Simulation summary

Q: What does PBE give for IrPtGeSi (space group Pm) (-0.5% biaxial strain in the (010) plane)?
A: The a-axis lattice constant is 5.541 angstrom, the cell parameter along the b axis is 3.656 angstrom, the c lattice constant is 6.142 angstrom, the mass per unit volume is 13.03 g/cm³, the average nearest-neighbor distance ⟨d_NN⟩ is 2.453 angstrom and the shortest Ge–X distance (X in the first shell) is 2.474 angstrom.